formula  symmetry  system  functional  remark  result
HgCdSSe  P3m1  -  vdW-DF-cx  -  average volume per atom 26.7 Å3/atom
Ge$_{3}$Si$_{5}$  Cmm2  -1.6% uniaxial strain along [010]  GFN1-xTB (tight binding)  doubtful: the gap is so narrow that the bands may be crossed or inverted  calculated minimum direct energy gap 0.121 eV
WP  P-6m2  +2% uniaxial strain along [11-20]  GGA-PBE  -  average transverse strain -0.519 %
InYAg$_{2}$Te$_{4}$  I$\bar{4}$  -  r²SCAN  -  average volume per atom 35.6 Å3/atom
CdLi$_{3}$  Fm$\bar{3}$m  on the lattice of Li3Pt  LDA (VWN)  -  average DOS within approximately ±0.2 eV of the Fermi level 0.385 states/eV per atom; mean magnitude of the group velocity on the Fermi surface 8.379 10⁵ m/s
NbW$_{2}$TiSi$_{4}$  Pmm2  -  LDA  -  average volume per atom 14.6 Å3/atom
Al2AsSb  P-4m2  -  LDA  -  average electron effective mass 0.12 m₀
GeSSe  -  two-dimensional crystal, on the lattice of SnSSe  LDA  -  ⟨d$_{NN}$⟩ 2.486 Å; separation of the outermost nuclei along the surface normal 2.893 Å; ⟨d⟩ from the Ge site to its 6 NNs 2.538 Å
TiZrSi$_{4}$  Amm2  -1% uniaxial strain along [010]  PET-OMAD-S (machine-learned potential)  -  average volume per atom 15.1 Å3/atom
LaScO3  C2/m  -0.5% biaxial strain in the (100) plane  r²SCAN  -  average electron effective mass 1.04 m₀
CdLu$_{2}$S$_{4}$ thiospinel  -  -  LAK  -  m$_{h}$* (harmonic average over directions) 0.553 m₀
ZrMo2ReS8  P3m1  +1.2% biaxial strain in the (0001) plane  PBE+D3(BJ)  -  average volume per atom 18.6 Å3/atom
Y4PO4Cl  P2/m  -  GGA-PBE  -  ΔH$_{f}$ -3.03 eV atom⁻¹
AlGa$_{3}$Sb$_{4}$  Pmm2  +1.5% uniaxial strain along [010], other dimensions held  HSE06@PBE  -  calculated energy band gap 0.79 eV
Ga$_{2}$Al$_{2}$Ni$_{7}$  P$\bar{6}$m2  -2% biaxial strain in the (0001) plane  GGA-PBE  -  lattice constant a 3.929 Å; unit-cell parameter c 9.956 Å; ρ$_{calc}$ 7.540 g/cm3; ⟨d$_{NN}$⟩ 2.363 Å; shortest Ni–neighbor distance in the first coordination shell 2.268 Å; distance from nickel to the furthest atom in its first coordination sphere 2.681 Å
hexagonal GaInO$_{3}$  P6$_{3}$/mmc  -4.5% biaxial strain in the (11-20) plane  LDA  doubtful  strain-induced change in total energy 39.38 meV atom⁻¹